First-principles data

crystal  space group  system  theory  remark  result
rock-salt PbSe  Fm-3m  Ba on Pb's site, with the pure elements as reservoirs  HSE06 hybrid DFT  not checked against measurements  formation energy with Fermi level in mid gap -3.15 eV; most stable charge with Fermi level in mid gap 0.00 e; formation energy with Fermi level at valence band top (charge 0) -3.15 eV
MgAl2O4 spinel  Fd-3m  Ta on Al's site, with the pure elements as reservoirs  r²SCAN with HSE06 band edges  not checked against measurements  formation energy with Fermi level in mid gap 2.44 eV; most stable charge with Fermi level in mid gap 2 e
ordered GeSe0.25S0.75  #2  Pt_i center, ordered alloy, elemental reference states for all atomic chemical potentials  r²SCAN+rVV10 with HSE06 band edges  a lower state may be missing; not checked against measurements  formation energy with Fermi level in mid gap 0.30 eV; most stable charge with Fermi level in mid gap 0.00 e
paraguanajuatite (Bi2Se3)  -  As_i center, Δμi = 0 for all elements, relative to the elemental phases  r²SCAN+rVV10 with HSE06 band edges  a lower state may be missing; not checked against measurements  formation energy with Fermi level in mid gap 1.28 eV; most stable charge with Fermi level in mid gap 3 e
rhombohedral TiBaO3  -  Ni_i center, Δμi = 0 for all elements, relative to the elemental phases  r²SCAN with HSE06 band edges  a lower state may be missing; not checked against measurements  formation energy with Fermi level in mid gap 1.71 eV; most stable charge with Fermi level in mid gap 2 e
cubic TiSrO3  #221  Rh_Sr center, Δμi = 0 for all elements, relative to the elemental phases  rev-vdW-DF2 with HSE06 band edges  not checked against measurements  formation energy with Fermi level in mid gap 7.06 eV; most stable charge with Fermi level in mid gap 1 e
cristobalite-like GeSe2  #122  Mo_i center, Δμi = 0 for all elements, relative to the elemental phases  rev-vdW-DF2 with HSE06 band edges  a lower state may be missing; not checked against measurements  formation energy with Fermi level in mid gap 1.25 eV; most stable charge with Fermi level in mid gap 0.00 e
ordered Mg0.25Zn0.75Se  #215  Rh_Zn center, ordered alloy, elemental reference states for all atomic chemical potentials  r²SCAN with HSE06 band edges  not checked against measurements  formation energy with Fermi level in mid gap 2.48 eV; most stable charge with Fermi level in mid gap 0.00 e
ordered In0.25Al0.75As  #215  C_i center, ordered alloy, elemental reference states for all atomic chemical potentials  r²SCAN with HSE06 band edges  a lower state may be missing; not checked against measurements  formation energy with Fermi level in mid gap 4.45 eV; most stable charge with Fermi level in mid gap 0.00 e
Mg3CdTe4  P-43m  Y on Mg's site, an ordered alloy, with the pure elements as reservoirs  HSE06 hybrid DFT  a hybrid suits this metal reservoir poorly; not checked against measurements  formation energy with Fermi level in mid gap -0.71 eV; most stable charge with Fermi level in mid gap 1 e; formation energy with Fermi level at valence band top (charge +1) -2.09 eV; formation energy with Fermi level at valence band top (charge -1) 2.98 eV
ordered Mg0.5Zn0.5Se  #115  Mo_i center, ordered alloy, elemental reference states for all atomic chemical potentials  r²SCAN+rVV10 with HSE06 band edges  a lower state may be missing; not checked against measurements  formation energy with Fermi level in mid gap 3.79 eV; most stable charge with Fermi level in mid gap 2 e
tetragonal TiPbO3  -  Pt_i center, Δμi = 0 for all elements, relative to the elemental phases  HSE06 hybrid DFT  a lower state may be missing; a hybrid suits this metal reservoir poorly; not checked against measurements  formation energy with Fermi level in mid gap 2.50 eV; most stable charge with Fermi level in mid gap 2 e; formation energy with Fermi level at valence band top (charge +2) -0.62 eV